r²SCAN with HSE06 band edges run on film of lutetium monosilicide on silicon (110), with segregated F (remark: this method failed its lab check) finished: φBn = 0.35 eV, φBp = 0.77 eV
r²SCAN+rVV10 run on TbHg (110) (Pm-3m)/BaCu2Se2 (001) (Pnma) interface finished: shortest interatomic distance across the interface = 2.46 Å, interface dipole = -0.82 eV
r²SCAN+rVV10 run on Ta(110) on LaAlO3(11−20) (rhombohedral perovskite structure) (remark: this method failed a lab check: a work of adhesion's change between two substrates) finished: work of separation (WoS) = 2.05 J/m², work of adhesion (capped at twice the metal surface energy) = 2.05 J/m², equilibrium wetting angle θeq = 106 deg
r²SCAN+rVV10 run on nickel monoaluminide (110) (Pm-3m)/disilicon dinitride oxide (110) (Cmc2_1) interface finished: shortest interatomic distance across the interface = 1.86 Å, interface dipole = -0.34 eV
r²SCAN+rVV10 run on Fm-3m PbSe(100) on Fm-3m TbN(100) finished: work of interfacial separation = 0.71 J/m², shortest interatomic distance across the interface = 2.44 Å, interface dipole = 0.82 eV
r²SCAN with HSE06 band edges run on PdSi on Si(001), with segregated Sb (remark: this method failed its lab check) finished: φBn = 0.51 eV, φBp = 0.61 eV
r²SCAN+rVV10 with HSE06 band edges run on Cu(001) on ZnO(10−10) (wurtzite structure) finished: φBn = 0.26 eV [experimental value: Cu on ZnO: Schottky barrier for electrons = 0.45 eV (300 K)]
r²SCAN+rVV10 run on TlErS2 (0001) (R-3m)/Bi2In4S9 (101) (P2_1/m) interface finished: work of interfacial separation = 0.52 J/m², shortest interatomic distance across the interface = 2.97 Å, interface dipole = -0.25 eV
r²SCAN with hybrid band edges run on amorphous Lu0.9Hf0.1O1.55 on GaN (remark: a learned potential made the glass) finished: hole injection barrier = 1.134 eV
r²SCAN+rVV10 run on niobium nitride (100) (Fm-3m)/aluminum antimonide (100) (F-43m) interface finished: shortest interatomic distance across the interface = 1.91 Å, interface dipole = -1.57 eV
HSE06 with r²SCAN's spin-orbit shift run on platinum disulfide/platinum diselenide bilayer finished: calculated Eg(PtSe2) = 1.741 eV, calculated Eg(PtS2) = 2.621 eV
r²SCAN run on type-B NiSi2(111)/Si(111) contact with Ti dopant on the interfacial Ni site, 1.95·10¹⁴ at./cm² (remark: another sort of site lies lower; an idealized interface; this method failed its lab check) finished: energy difference, interstitial in the Si interior minus principal interface site = 0.71 eV, E_rel (Ni site, NiSi2 atomic layer 2, main interface site = 0) = 0.00 eV, solute energy measured from the principal interface site (substitutional for Si, third NiSi2 atomic plane) = -1.28 eV, energy difference ΔE (Ni site in the bulk-like region of NiSi2 minus main interfacial site) = 0.18 eV, energy difference ΔE (Si site in the bulk-like region of NiSi2 minus main interfacial site) = -1.39 eV
r²SCAN+rVV10 with HSE06 band edges run on magnesium diboride (10-11) (P6/mmm) deposited on magnesium fluoride (100) (P4_2/mnm) (remark: this method failed a lab check: a barrier's change between two metals on one substrate) finished: φBn = 2.26 eV, φBp = 7.37 eV
r²SCAN with hybrid band edges run on a-Al0.9Ta0.1O1.6/4H-SiC interface (remark: a learned potential made the glass) finished: hole injection barrier = 2.839 eV
HSE06 with spin–orbit coupling run on In0.125Ga0.875P/AlP on Al0.4375Ga0.5625P(001) finished: CBM of AlP relative to In0.125Ga0.875P = -0.558 eV, VBM of In0.125Ga0.875P relative to AlP = 0.651 eV, calculated Eg(In0.125Ga0.875P) = 2.131 eV, calculated Eg(AlP) = 2.224 eV
r²SCAN run on largely disordered PdY on amorphous ZrO2 (remark: a learned potential made the glass) finished: separated-electrode WF = 3.009 eV, W_sep (unrelaxed) = 4.055 J/m²
a dielectric-dependent hybrid with spin–orbit coupling run on strontium hafnate/BaHf0.75Ti0.25O3 heterojunction on a (001) BaHf0.75Ti0.25O3 substrate (remark: this method failed a lab check: barrier for electrons) finished: CBM of BaHf0.75Ti0.25O3 relative to SrHfO3 = -1.670 eV
r²SCAN+rVV10 with HSE06 band edges run on aluminum (110) (Fm-3m) deposited on V2MoO8 (010) (Cmm2) (remark: this method failed a lab check: a barrier's change between two metals on one substrate) finished: φBn = -0.19 eV, φBp = 2.14 eV
r²SCAN+rVV10 with HSE06 band edges run on R3m InGaZnO4(11-20) on Fm-3m Ar(111) finished: VBM of InGaZnO4 relative to Ar = 3.99 eV, CBM of InGaZnO4 relative to Ar = -3.43 eV
r²SCAN+rVV10 with HSE06 band edges run on tungsten disilicide (001) (I4/mmm) deposited on lutetium titanate (100) (Fd-3m) (remark: this method failed a lab check: a barrier's change between two metals on one substrate) finished: φBn = 0.61 eV, φBp = 3.66 eV
r²SCAN+rVV10 with HSE06 band edges run on gallium phosphide (110) (F-43m)/boron nitride (110) (F-43m) heterointerface finished: VBM of GaP relative to BN = 1.62 eV, CBM of GaP relative to BN = -1.96 eV
r²SCAN+rVV10 run on NiAl(110) on V2C(110) (ζ-Fe2N structure) finished: work of separation (WoS) = 3.71 J/m², work of adhesion (capped at twice the metal surface energy) = 3.71 J/m², metal–substrate distance = 1.66 Å
r²SCAN+rVV10 with HSE06 band edges run on Nb(110) on Li2O(111) (antifluorite structure) finished: φBn = 3.50 eV
r²SCAN+rVV10 run on thallium (0001)/Ti-terminated titanium silicon carbide (0001) (312 MAX type) interface finished: work of separation (WoS) = 2.38 J/m², work of adhesion (capped at twice the metal surface energy) = 0.94 J/m², equilibrium wetting angle θeq = 0 deg, metal–substrate distance = 2.48 Å
r²SCAN+rVV10 run on SrNiF6 (11-20) (R-3m)/Ba3In2O6 (001) (I4/mmm) interface finished: work of interfacial separation = 0.77 J/m², shortest interatomic distance across the interface = 2.68 Å, interface dipole = 3.10 eV
r²SCAN+rVV10 run on LaRh (010) (Cmcm)/tungsten disilicide (001) (I4/mmm) interface finished: work of interfacial separation = 2.83 J/m², shortest interatomic distance across the interface = 2.27 Å, junction contact potential = -1.76 eV
r²SCAN+rVV10 run on zinc orthostannate (100) (Imma) [spinel (110)]/RbLaS2 (10-14) (R-3m) interface finished: work of interfacial separation = 1.23 J/m², shortest interatomic distance across the interface = 2.19 Å, interface dipole = 0.50 eV
r²SCAN+rVV10 run on Al3Sc(111) on AlF3(10−10) (rhombohedral trifluoride structure) finished: metal–substrate distance = 1.78 Å
r²SCAN+rVV10 run on Mo(110) on Ta2Si(112) (CuAl2 structure) finished: work of separation (WoS) = 4.63 J/m², work of adhesion (capped at twice the metal surface energy) = 4.63 J/m², equilibrium wetting angle θeq = 68 deg, metal–substrate distance = 2.07 Å
HSE06 with spin–orbit coupling run on InAlAs (In fraction 0.8125)/GaAsSb (Sb fraction 0.5625) heterojunction on a (001) InP substrate finished: CBM of GaAs0.4375Sb0.5625 relative to In0.8125Al0.1875As = 0.416 eV, VBM of In0.8125Al0.1875As relative to GaAs0.4375Sb0.5625 = -0.475 eV, calculated Eg(In0.8125Al0.1875As) = 0.751 eV, calculated Eg(GaAs0.4375Sb0.5625) = 0.693 eV
r²SCAN+rVV10 with HSE06 band edges run on PaIr3 (100) (Pm-3m) deposited on lanthanum oxyfluoride (001) (P4/nmm) (remark: this method failed a lab check: a barrier's change between two metals on one substrate) finished: φBn = 3.49 eV, φBp = 2.90 eV
HSE06 with spin–orbit coupling run on InAsP (P fraction 0.25)/InGaAs (In fraction 0.625) heterojunction on a (110) InAs0.75P0.25 substrate finished: CBM of In0.625Ga0.375As relative to InAs0.75P0.25 = -0.146 eV, VBM of InAs0.75P0.25 relative to In0.625Ga0.375As = -0.152 eV, calculated Eg(InAs0.75P0.25) = 0.544 eV, calculated Eg(In0.625Ga0.375As) = 0.246 eV